Compound; Space group; Case; Functional; Result
PuCoSi2; P2_1/m; -; r²SCAN; "ρ_calc 9.17 g cm⁻³; formation energy ΔEcp relative to the most competing phases 17 meV/atom; cohesive energy (E_coh) 4.97 eV/atom; electronic density of states at the Fermi level N(EF) 0.66 per eV per atom"
(110) Ba5Y8Zn4O21 surface; I4/m; -; r2SCAN+rVV10; surface energy γ 1.3 J m-2
TiNbC2; R-3m; -; r²SCAN; ΔEf -0.8 eV/atom
NiCd; Fd-3m; neutral vacant nickel site, Ni-rich; r²SCAN; E_form 0.8 eV